Computed values

Within rev-vdW-DF2, the band of the C-H stretch of CH3 bonded to N (the 3rd highest in wavenumber of 3 such; 6 modes per cell) at the reacting site after the step O-H* + Hf(NMe2)4 → O-Hf(NMe2)3* + HNMe2 on hydroxylated MgO(111), with 13.1 bridging OH per nm² (0.9 nm² cell) (remark: the product may have lower forms) is found to have an average bond length for the stretching mode of 1.118 Å. F_i diffusion in Al3Ni2 [P-3m1] (easiest diffusion direction, lying in (001)) was studied in PBEsol + harmonic transition-state theory on rescaled r²SCAN geometries and vibrations (remark: not checked against measurements; the barrier within one plane is at rougher settings; one saddle of the network is mostly a move of host atoms, with an assumed prefactor; one hop wasn't confirmed by a DFT saddle, so a barrier may be higher; reaching this path from the most stable site may cost more), where its log10 of the diffusion coefficient in m²/s at 100 °C equals -19.0, its log10 of the diffusion coefficient in m²/s at 400 °C equals -13.7, its log10 of the diffusion coefficient in m²/s at 800 °C equals -11.2, its diffusion E_a (local Arrhenius slope, 400 °C) equals 0.89 eV and its log10 D_0 (D_0 in m²/s, T = 400 °C) equals -7.1. Within ωB97X-D3(BJ), gaseous Cu(acac)(NMe3)⁺ (doublet, cation of: (acetylacetonato)(trimethylamine)copper) is found to have a shortest centre–ligand Cu–O bond distance of 1.812 Å, a longest Cu–O distance from the central atom to a ligand of 1.877 Å, a distance between Cu and N of 1.954 Å, a smallest N–Cu–O bond angle of 99 deg, a largest angle subtended at Cu by N and O of 162 deg and a θ(O–Cu–O) of 99 deg. The point defect P_Al in wurtzite AlN (charge 0, C3v symmetry, atom: the defect's P, with 3 N as neighbours) was studied in r²SCAN, where its Einstein wavenumber ν̃_E in the stiffest direction with the remaining atoms held fixed equals 477 cm⁻¹, its single-atom vibrational frequency along the axis of intermediate stiffness with all other atoms frozen equals 407 cm⁻¹ and its lowest principal Einstein frequency of the atom with the rest of the lattice held fixed equals 405 cm⁻¹.